First-principles data

When the P_Te defect (site 1 of 2) in PtSnS3Te [Cm] (substituted fraction x = 1/4) is calculated with rVV10, the ΔE_sub is 0.66 eV. When the Cd_Cu defect (site 2 of 2) in NbCu2KSe4 [Pm] (substituted fraction x = 1/8) is calculated with HSE06, the ΔE_sub is 1.08 eV. We ran PBEsol on the Br_Se defect (next to 4 Ca) in MgCa2BaSe4 [Cmcm] (substituted fraction x = 1/16) and found that its ΔE_sub is 0.29 eV. We ran HSE06 on Lu substituting for Sc in rock-salt ScSe [Fm-3m] (1 in 16) and found that its ΔE_sub is 0.04 eV. We ran r²SCAN+D3(BJ) on the Se_S defect (site 3 of 6) in InBi3S6 [Cm] (substituted fraction x = 1/18) and found that its ΔE_sub is 0.09 eV. When the Cl_B defect in Ru2Y2BSi2 [C2/m] (substituted fraction x = 1/4) is calculated with r2SCAN, the ΔE_sub is 1.01 eV. We ran HSE06 on the Cu_Ag defect (10-fold site) in Ga4Ag8Sr [P-1] (substituted fraction x = 1/16) and found that its ΔE_sub is 0.06 eV. When the Ag_Au defect in Cu13Au2 [P-1] (substituted fraction x = 1/4) is calculated with SevenNet-l3i5 (machine-learned potential), the ΔE_sub is 0.41 eV. We ran PBEsol on Si substituting for Sn (next to 2 Ge and 2 Sn) in Sn2Ge3 [C2] (1 in 12) and found that its ΔE_sub is 0.21 eV. We ran HSE06 on the La_Ca defect in InNi4Ca2Sb3 [C222] (substituted fraction x = 1/6) (remark: doubtful: it includes the strain energy of another functional's geometry) and found that its ΔE_sub is -1.18 eV. We ran HSE06 on the As_Si defect in Pd13Si2 [P-1] (substituted fraction x = 1/4) and found that its ΔE_sub is 0.85 eV. We ran PBEsol on the P_O defect (next to 2 Al) in tristrontium aluminate [I4/mmm] (substituted fraction x = 1/24) and found that its ΔE_sub is 7.64 eV. We ran PBEsol on S substituting for As (site 2 of 3) in In5PAs3Sb [C2] (1 in 9) and found that its ΔE_sub is -0.06 eV. When the Hf_Nb defect in NbTa5C6 [P-3m1] (substituted fraction x = 1/4) is calculated with PET-OMAD-S (machine-learned potential), the ΔE_sub is -1.02 eV. When the As_Si defect in A15 Nb3Si [Pm-3n] (substituted fraction x = 1/8) is calculated with PBEsol, the ΔE_sub is -0.02 eV. We ran LDA on the Pt_Cu defect in Al6CuAg [Fm-3m] (substituted fraction x = 1/4) (remark: doubtful: it includes the strain energy of another functional's geometry) and found that its ΔE_sub is -1.70 eV.